Simulation summary

Ga2 Hf2 Pt1 (space group C2/m, no. 12), (100) facet, 9.0 Å slab by optB88-vdW -> vacuum work function 4.1 eV
AgCu (space group R-3m), (11-20) surface, 4.1 Å film by vdW-DF-cx -> vacuum work function 4.2 eV